With PBEsol, harmonic, we obtain for Ta2N3 [P-4m2, No. 115] (element: N, at: M) a PBEsol rms displacement of N along one axis at 298 K of 0.056 Å.